Q: What does the Bethe-Salpeter equation for an X-ray absorption spectrum (on r2SCAN's bands) give for RbSO2F in P21/m?
A: The Bethe–Salpeter F 1s photoabsorption cross section at the lowest-energy peak is 2.09 Mb.

Q: What does the Bethe-Salpeter equation for an X-ray absorption spectrum (on r2SCAN's bands) give for BiClF8 in No. 2 (remark: at one of F's 8 sites)?
A: The Bethe–Salpeter F 1s photoabsorption cross section at the lowest-energy peak is 1.94 Mb.

Q: What does the Bethe-Salpeter equation for an X-ray absorption spectrum (on r2SCAN's bands) give for rhombohedral neodymium oxyfluoride in No. 166?
A: The Bethe–Salpeter F 1s photoabsorption cross section at the lowest-energy peak is 1.22 Mb.